Simulation summary

Within r²SCAN, a neutral oxygen vacancy defect (site 1 of 6) in Ba<sub>2</sub>SrTi<sub>3</sub>O<sub>9</sub> [Pmm2] (30-atom cell) (remark: doubtful) is found to have a net spin magnetization integrated over the cell of 1.998 Bohr magnetons.
A chlorine-for-oxygen substitution (site 4 of 4) in disodium hydrogen phosphate [P2<sub>1</sub>] (1 in 16) was studied in optB88-vdW, where its net spin magnetization integrated over the cell equals 0.999 Bohr magnetons and its maximum atom-resolved spin moment equals 0.256 Bohr magnetons.
A neutral magnesium vacancy defect (site 1 of 2) in Mg<sub>4</sub>GeSiO<sub>8</sub> [P3m1] (28-atom cell) was studied in GGA-PBE, where its net spin magnetization integrated over the cell equals 2 Bohr magnetons and its maximum atom-resolved spin moment equals 0.307 Bohr magnetons.
Within GGA-PBE, a neutral lanthanum vacancy defect in lanthanum aluminate [I4/mcm] (40-atom cell) (remark: doubtful: the moment doesn't fit the electron count, so bands are partly filled on this k-mesh) is found to have a net spin magnetization integrated over the cell of 1.277 Bohr magnetons and a maximum atom-resolved spin moment of 0.063 Bohr magnetons.